At the WC level, a free-standing 2D crystal of BiSbTe3 (remark: doubtful) shows an ionization potential of 5.3 eV.

According to GFN1-xTB (tight binding), InGaAlP3 (P3m1, #156) has a lowest optical phonon at the zone centre (negative if imaginary) of 50.03 cm⁻¹.

At the PBEsol level, ordered Hf0.5Ti0.5N (Pmmn, #59) (+1.5% biaxial strain in the (001) plane) shows a lattice constant a of 3.140 Å, a lattice constant b of 4.437 Å, a lattice constant c of 6.098 Å, a density of 9.942 g/cm³, a mean distance to the nearest neighbour of 2.161 Å and a shortest distance from Ti to its first shell of neighbours of 2.129 Å.

According to HSE06@PBE, BPO4 (P1, #1) (-2% biaxial strain in the (001) plane) has a calculated smallest direct gap of 7.804 eV.

At the HSE06 level, ordered YTa0.5Nb0.5O4 (C2, #5) (-1.5% uniaxial strain along [001]) shows a calculated smallest direct gap of 5.476 eV.

According to PBEsol+SOC, TaMoS4 (P-6m2, #187) (-0.75% biaxial strain in the (0001) plane) has a density of states within about 0.2 eV of the Fermi level of 0.369 states/eV per atom.

According to PBEsol, HfWTi2Si4 (Pm, #6) (+3% biaxial strain in the (001) plane) has a lattice constant a of 5.143 Å, a lattice constant b of 3.794 Å, a lattice constant c of 6.283 Å, a density of 7.726 g/cm³, a mean distance to the nearest neighbour of 2.527 Å and a shortest distance from Hf to its first shell of neighbours of 2.662 Å.

At the PBEsol level, ordered CrP0.5As0.5 (Pmn21, #31) (+3% uniaxial strain along [010]) shows a magnetic moment of 0.3 μB/atom.

According to PBEsol, ordered ZrGe0.5Si0.5Se4 (Pmmm, #47) has a density of 5.225 g/cm³, a mean distance to the nearest neighbour of 2.532 Å, a lattice constant a of 3.689 Å, a lattice constant b of 8.789 Å, a lattice constant c of 8.968 Å and a mean distance from the Se site to its first shell of neighbours of 2.588 Å.

At the GFN1-xTB (tight binding) level, GeC (Pnnm, #58) shows a calculated band gap of 1.3 eV.

At the PET-OMAD-S (machine-learned potential) level, ordered Hf0.25Zr0.25Ti0.5O2 (Pm, #6) (-1% uniaxial strain along [001]) shows a volume of 18 Å³/atom.

According to PET-OMAD-S (machine-learned potential), ordered In0.5Ga0.25Al0.25P (P3m1, #156) (P3m1 order with 40% unlike pairs) has an energy relative to the P3m1 order with 20% unlike pairs of -1.812 meV/atom.

At the PW91 level, TlInSSe (P4/mmm, #123) shows a volume of 26 Å³/atom.

According to WC, rocksalt VC has a density of states at the Fermi level of 0.570 states/eV per atom and a mean Fermi velocity of 4.637 10⁵ m/s.

According to LDA, Ba2AlTaSe6 (P4/mmm, #123) (at 1 GPa) has a density of states within about 0.2 eV of the Fermi level of 0.237 states/eV per atom.

At the MACE-MPA-0 (machine-learned potential) level, YAu2Tl (Fm-3m, #225) shows a formation energy of -0.6 eV/atom.